Calculations on rhombohedral AlCuAsBr [R3m, rhombohedral] with PBE+D3(BJ) yield a density of electronic states g(E) within roughly 0.2 eV on either side of the Fermi level of 0.427 states/eV per atom and an average electron speed at the Fermi level of 5.980 10⁵ m/s. With r2SCAN, we obtain for hexagonal close-packed platinum (remark: doubtful) a density of electronic states g(E) within roughly 0.2 eV on either side of the Fermi level of 1.771 states/eV per atom. With PBE+D3(BJ), we obtain for rhombohedral Sc₂Se₂Te [R3m, rhombohedral] (-1.5% (0001) biaxial strain) an εzz (z normal to the (0001) plane) of 0.805 %. With mBJ, we obtain for orthorhombic SnGeSi₂O₈ [Immm, orthorhombic] (pressurized to 9 GPa) a hole effective mass (harmonic mean over directions) of 1.484 mₑ. With HSE06@PBE, we obtain for tetragonal HfAl₂MgO₆ [P4/mmm, tetragonal] a computed direct band gap of 4.704 eV. Calculations on tetragonal MnMgO₂ [I4₁/amd, tetragonal] with r2SCAN yield a total magnetic moment per atom of 0.00 μB per atom. With PBE, we obtain for orthorhombic TiHfSr₂O₆ [Amm2, orthorhombic] (-3% [010] uniaxial strain, lateral dimensions fixed) a strain energy Es of 10.67 meV atom⁻¹ and a stress along the uniaxial loading direction (positive for tension) of -8.419 GPa. With PBEsol, we obtain for BaSrTa2O6 [P4/mmm] (+1.6% uniaxial strain along [100]) a lattice parameter c of 8.073 angstrom, a density ρ of 8.447 g/cm³, a mean NN distance of 2.188 angstrom, a minimum first-shell distance around Ta of 1.994 angstrom, a longest Ta–X distance (X = first-shell neighbor) of 2.059 angstrom and a mean ε_trans of -0.372 %. With PBEsol, we obtain for body-centered tetragonal tin [I4/mmm, tetragonal] (-2.4% (110) biaxial strain) (remark: doubtful) a strain energy Es of 7.512 meV atom⁻¹. With PBE, we obtain for monoclinic ZrHf₂CN₂ [C2, monoclinic] a volume of 12.1 Å3/atom. With r2SCAN+rVV10, we obtain for rhombohedral MoNbS₄ [R3m, rhombohedral] (+1.6% [11̄00] uniaxial strain) a density of electronic states g(E) within roughly 0.2 eV on either side of the Fermi level of 0.410 states/eV per atom. Calculations on orthorhombic YNbO₄ (yttrium niobate) [Cmmm, orthorhombic] with mBJ yield a me* of 1.01 mₑ.